Ru2Al3 [I4/mmm], helium interstitial defect, ground-state configuration, He adjacent to 2 Ru
functional: DFT-r2SCAN
ħω_min of the three He normal modes (frozen host): 40 meV
second-lowest of the three local vibrational mode energies of He (host atoms fixed): 40 meV
highest of the three localised-mode energies of helium (frozen host): 119 meV

Ir atom inserted into amorphous Y2O3, net charge +3, Fermi energy at midgap, cell average over ground-state sites
functional: DFT-r2SCAN
remark: not checked against measurements; a learned potential made the glass; the glass settled further in some cells
incorporation energy with respect to bulk Ir: 3.06 eV
solution energy referenced to the isolated Ir atom: -4.05 eV

a-In-Ga-O (cation ratio In:Ga = 1:5), O atom (bonded to 3 Ga; 3.19 Å from the defect) at an O vacancy (charge +2; the missing O was bonded to 3 Ga; nearest metals Ga at 1.9 Å, Ga at 1.9 Å, Ga at 2.0 Å, Ga at 3.5 Å and Ga at 3.6 Å)
functional: LAK on r2SCAN geometries
remark: such values missed their lab check; a learned potential made the glass
oxygen-17 quadrupolar coupling C_Q: 6.35 MHz

gaseous Ru(NMe2)2, name: bis(dimethylamido)ruthenium
functional: binary-encounter-Bethe (BEB) theory on G0W0 levels//ωB97X-D3(BJ)
remark: not checked against measurements
total EI cross section (8 eV): 0.445 Å²
total EI cross section (10 eV): 1.93 Å²
total EI cross section (12 eV): 3.54 Å²
total EI cross section (15 eV): 6.37 Å²
total EI cross section (20 eV): 11.9 Å²
total EI cross section (30 eV): 19.3 Å²

gas-phase reaction MoCp2 + SiH3NHSiH3 → MoH(N(SiH3)2)Cp2, second reactant: a molecular model of an imide bridge; surface modeled: silicon nitride
functional: PBE0-D3(BJ)//ωB97X-D3(BJ)
remark: not checked against measurements
ΔH‡(298 K) relative to separated reactants on the triplet surface: 114.9 kJ/mol

wurtzite InN [P6_3mc], tungsten-for-indium substitution, charge state +3, free-carrier scattering neglected, defect concentration 1 × 10²⁰ cm⁻³, directionally averaged
functional: PBEsol (partly with r2SCAN force constants) + T-matrix and Boltzmann transport
remark: the same calculation in r2SCAN missed its lab check on dopants that give free carriers; the defect's scattering is probably a little low; from a small supercell, whose images affect the defect strongly; the host's gap nearly or wholly closes in this functional
relative lowering of the 300 K lattice thermal conductivity: 56 %
increase in inverse thermal conductivity at 300 K: 12 m K/kW

CH2CHCH(ads) on (Al,Rh)-terminated RhAl(110) with Al(CH3)(ads) already present at 5.9 nm⁻², A = 1.01 nm²
functional: rev-vdW-DF2
remark: the layer rearranges into a higher form than its reference, and a lower one may exist; an adsorbed state may be short-lived
minimum adsorbate–surface C–Rh distance: 1.98 angstrom
longest C–H bond in the adsorbed species: 1.10 angstrom
maximum C-C bond length within the adsorbate: 1.43 angstrom

TiN(111), with a full layer of NH in the places of the next N, F atom (bonded to Ti of the surface; accepting an H bond from N; one of 2 alike) of reacted SF6 (split into F4S (with no bond to the surface) and 2 × F (on Ti)), coverage 1.08 per nm²
functional: r2SCAN on r2SCAN+rVV10 geometries
remark: an idealized termination; other products may be lower
ground-state Bader charge of F: -0.72 e
Q_Bader of F (final state, incl. core-hole charge): -0.02 e
change in adsorbate Bader electron population from the ground state to the core-hole state (overestimates electron transfer): 0.47
initial-state ΔBE(F 1s) range across like atoms (max − min): 0.06 eV

near-interface trivalent silicon (two Si back bonds, one O back bond), SiO2 on Si(001), 1.2 Å into the Si from interface 1, total charge 0, reaction: Si-H + HCl → Si-Cl + H2
functional: RPBE + transition-state theory with a kT/h prefactor
remark: one path at one site in one model; not checked against measurements
log10(k_reverse [s⁻¹]) at 125 °C, incl. ZPE: -17.1
log10(k_reverse [s⁻¹]) at 400 °C, incl. ZPE: -4.6

the reactant complex of the gas-phase abstraction SiH3N(CH3)2 + Br → SiH3N(CH2)(CH3) + HBr, doublet
functional: PBE0-D3(BJ)//ωB97X-D3(BJ)
remark: not checked against measurements
enthalpy minus the summed enthalpies of the isolated reactants, all at 298 K: -66.6 kJ/mol

dissociation of AlH(CH3)2* into AlH(CH3)* and CH3* on the Al-terminated Al3Ti(110) slab precovered by N(CH3)2 at 3.6 per nm², A = 1.4 nm²
functional: harmonic transition-state theory on optB88-vdW//rev-vdW-DF2
remark: the same calculation in rev-vdW-DF2 missed its lab check on clean surfaces' barriers; the saddle has no imaginary mode on a rigid slab; the layer rearranges into a higher form than its reference, and a lower one may exist; any barrier to entering the layer is left out
log10 γ (reaction probability per gas-phase collision with the surface, no blocking by the layer, 300 °C): 0.0

cubic GaAs, lithium-magnesium pair (Li_i–Mg_Ga), charge 0, C2v symmetry, atom: the defect's Mg, with 4 As and 1 Li as neighbours
functional: DFT-r2SCAN
Einstein frequency along the stiffest axis (all other atoms fixed): 315 1/cm
Einstein wavenumber along the intermediate principal axis (all other atoms fixed): 308 1/cm
single-atom vibrational frequency in the softest direction with all other atoms frozen: 261 1/cm

calcium-doped HfO2, antipolar orthorhombic phase (Pbca), 6.25% of cation sites doped, 3.12% of oxygen sites vacant as compensation, film constrained in plane to the (111) net of the polar phase, biaxially strained by -2%, own lowest-energy orientation, alloy modeled by one Hf30Ca2O62 SQS
functional: r2SCAN+rVV10
remark: not checked against measurements
smallest pseudocubic lattice constant: 4.975 angstrom
intermediate pseudocubic lattice constant: 5.065 angstrom
longest pseudocubic lattice constant: 5.204 angstrom

amorphous mixed oxide of indium, gallium and zinc in the atomic proportions 1:1:4, Ga atom (bonded to 4 O at 1.81 to 1.89 Å) (the higher in coupling of 2 such), sample 5, generated by quenching, no defect introduced
functional: HSE06 on r2SCAN geometries
remark: such values missed their lab check; a learned potential made the glass
⁷¹Ga C_Q: 12.3 MHz

reaction Ru(cymene)(chd)* → Ru(cymene)* + chd* on Ru(10-11), chd: 1,3-cyclohexadiene, cymene: p-cymene
functional: optB88-vdW//rev-vdW-DF2
remark: the same calculation in rev-vdW-DF2 missed its lab check; the path may rise further; only an estimate, as no saddle converged
activation energy from the adsorbed reactant: 1.25 eV
transition-state level on the energy profile, with the gas-phase reactant as zero: -0.69 eV

4H-SiC(1-100) with an overlayer of SiO2, O vacancy (charge 0; 2.6 Å into the amorphous SiO2 from the interface; nearest its centre are Si at 1.2 Å, Si at 1.4 Å and O at 2.2 Å) in a stack
functional: PBEsol on HSE06 geometries
remark: atoms' shifts narrowly missed their lab check; one small model of the interface
initial-state contribution to the defect-induced O 1s binding-energy shift of an atom 2.6 Å from the defect's center: 0.03 eV
initial-state contribution to the defect-induced O 1s binding-energy shift of an atom 2.8 Å from the defect's center: 0.10 eV
initial-state contribution to the defect-induced C 1s binding-energy shift of an atom 2.8 Å from the defect's center: 0.14 eV
defect-induced initial-state Si 2p binding-energy shift averaged over 2 atoms 3.5 Å from the defect center: 0.01 eV
initial-state contribution to the defect-induced O 1s binding-energy shift of an atom 3.5 Å from the defect's center: 0.04 eV
initial-state contribution to the defect-induced C 1s binding-energy shift of an atom 3.6 Å from the defect's center: -0.06 eV

O-covered Ta(110) at a coverage of 26.1 O atoms/nm², starting from the clean surface, reaction 1/2 O2(g) → O(surface), cell area 0.92 nm²
functional: r2SCAN+rVV10
remark: this method missed its lab check; a rebuilt layer, which a real surface needn't reach
average ΔE of reaction over the coverage range from zero to the present coverage: -4.62 eV
average reaction energy from 19.6 per nm² to this coverage: -3.81 eV

bimolecular gas-phase abstraction step CF3 + Ga(C2H5)3 → CHF3 + Ga(C2H4)(C2H5)2
functional: r2SCAN-D4//ωB97X-D3(BJ)
ΔH of reaction at 298 K: -66.5 kJ/mol

sphalerite-type AlN with In and Gd occupying 12.5% and 12.5% of the cation sublattice, respectively, zero pressure, one Al36In6Gd6N48 SQS
functional: HSE06 on r2SCAN+rVV10 geometries
remark: not checked against measurements
E − Ewz: 58.7 meV per formula unit

4.4 O per nm² adsorbed on fully H-capped Ge(110) (one H on every topmost Ge), reaction H2O(g) → O(surface) + H2(g), cell area 1.36 nm²
functional: rev-vdW-DF2//r2SCAN+rVV10
remark: r2SCAN+rVV10 missed its lab check on metals
average ΔE of reaction over the coverage range from zero to the present coverage: -0.31 eV

Co [P6_3/mmc], close-packed ledges of alternating A and B character on the (0001) surface plane, 1 ML high, unreconstructed
functional: RPBE on rescaled PBEsol geometries
remark: not checked against measurements; not resolved from the numerical error
A in the step energy per length β(w) = β0 + A/w² (w = terrace width): -59 meV Å

N diffusion along the coincidence interface of Rh(111) with N-terminated WC-type TaN(0001), commensurate 16:13 interface supercell, rotated 13.9°, TaN strained 1.5%/1.5%
functional: RPBE
remark: the same calculation in r2SCAN missed its lab check; an idealized interface
barrier to interstitial diffusion of N along [-101]: 1.04 eV
barrier to interstitial diffusion of N along [1-21]: 1.04 eV

gas-phase proton-transfer reaction IrH(PF3)4 + HCl → IrCl(PF3)4 + H2
functional: r2SCAN-D4//ωB97X-D3(BJ)
remark: the same calculation in ωB97M-V missed its lab check on transition metals' reaction enthalpies
ΔH of reaction at 298 K: 15.2 kJ/mol

h-BN [P63/mmc], C on B's site next to Si on B's site, at the measured lattice, charge 0, atom: C with 3 N at 1.33 to 1.40 Å, part of the defect
functional: r2SCAN ΔSCF
remark: such values missed their lab check
initial-state contribution to the C 1s core-level shift relative to substitutional C on the N site in charge state -1: 8.70 eV